Simulation summary

We ran GGA-PBEsol on substitutional Ag on the In site (AgIn) in indium phosphide (defect charge of -2) and found that its Ag–P distance to the 4 nearest P neighbors is 2.45 angstrom and its harmonic silver–phosphorus stretch constant for the 4 closest phosphorus atoms is 3.8 eV/Å².